Computed values

With r2SCAN+U, we obtain for zinc sulphate in Cmcm a B_0 of 79 GPa. With HSE06, we obtain for Ga2TeSe2 in Cc a theoretical E_g of 1.17 eV. Calculations on langasite-type Sr3Al3NbSi2O14 with r2SCAN0 yield a mean atomic volume of 12.6 A^3/atom. With r2SCAN, we obtain for AgZnGa in P3m1 a mass per unit volume of 8.28 g/cc, an energy relative to competing phases of 70 meV/atom, an atomisation energy per atom of 2.36 eV per atom and a density of states at the Fermi energy of 0.30 per eV per atom. Calculations on a (011) slab of Mg2MnPd6 in Pnma with r2SCAN yield a surface energy γ of 1.41 J/m². With HSE06, we obtain for yttrium oxyselenide in P-3m1 a HSE06 lattice thermal conductivity in the a direction at 300 K from the phonon BTE of 14.75 W m-1 K-1, a lattice thermal conductivity along the b axis at 300 K from the Boltzmann transport equation with HSE06 of 14.75 W m-1 K-1, a BTE-predicted c-direction phonon thermal conductivity κ_ph at 300 K in HSE06 of 12.86 W m-1 K-1, a HSE06 BTE mean free path Λ_50 at 50% thermal conductivity accumulation at 300 K of 36.8 nm, an average lattice thermal conductivity without isotope scattering at 300 K from the Boltzmann transport equation using HSE06 of 14.71 W m-1 K-1 and a relative contribution of four-phonon processes to the scattering of heat-carrying modes at 300 K, from the Boltzmann transport equation with HSE06 of 5.1 %. With Boltzmann equation in r2SCAN, we obtain for MgGeP2 in I-42d a relative coherence contribution to the lattice thermal conductivity at 300 K (BTE, r2SCAN) of 0.93 %, a κ_L,max/κ_L,min at 300 K (r2SCAN, BTE) of 1.15, a minimum principal component of κ_ph(300 K) from the BTE at the r²SCAN level of 22.57 W m-1 K-1, a mean relative phonon linewidth at 300 K (BTE, r2SCAN) of 0.67 % and a κ_l,avg at T = 300 K (r²SCAN) of 23.66 W m-1 K-1. Calculations on Sc4N3 in R-3m with r2SCAN yield a ΔE_f of -1.88 eV per atom. Calculations on Y4Zn3In in R-3m with r2SCAN yield a ΔE_f of -0.45 eV per atom. With r2SCAN+D4, we obtain for AlGeTe in R-3m a mean atomic volume of 28.3 A^3/atom. With r2SCAN, we obtain for the (0001) surface of NaCaP in P-62m (remark: perhaps lowered by a distortion) a surface energy γ of 0.83 J/m². Calculations on the (001) surface of Rb2S3 in Cmc21 with r2SCAN+rVV10 yield a surface energy γ of 0.27 J/m².